Simulation summary

With PET-OMat-S (machine-learned potential), we obtain for scandium sesquioxide (space group C2/m, no. 12) (uniaxial strain ε = -3.6% along [001]) a strain energy of 10.12 meV/atom and a stress along the uniaxial loading direction (positive for tension) of -7.123 GPa.
With DFT-r2SCAN, we obtain for SnTiC2 (space group R-3m) (at 6 GPa) a DOS within ~0.2 eV of E_F of 0.161 states/eV per atom and an average v_F of 5.045 10⁵ m/s.